## clean cubic TaN(100) in a distorted geometry, surface Ta atom (bonded to 5 N, and to Cl of the adsorbate; 0.6 Å below the adsorbate-free surface's top heavy atom; one of 4 alike) beside reacted SiCl4 (split into Si (on N) and 4 × Cl (on Ta)), coverage 0.65 per nm²
r2SCAN on r2SCAN+rVV10 geometries results
remark: the thin slab distorts; the surface is metastable, as it has a lower form; other products may be lower
net Bader charge of the tantalum atom in the ground state: 1.84 e
QTAIM charge of Ta in the presence of the core hole, including the hole's charge: 1.32 e
initial-state Ta 4f7/2 CLS range over like atoms (max − min): 0.09 eV